Simulation summary

amorphous InGaZnO4 (cooled at 3 K/ps), O atom (bonded to 1 In and 3 Zn; 3.34 Å from the defect) at an O vacancy holding one H (charge +1; as H on metal; the missing O was bonded to 2 Ga and 1 Zn; nearest metals Ga at 1.8 Å, Ga at 2.0 Å, Zn at 2.7 Å, Zn at 2.9 Å and Zn at 3.2 Å) / LAK on r²SCAN geometries (remark: such values missed their lab check; a learned potential made the glass) / oxygen-17 quadrupolar coupling C_Q 0.87 MHz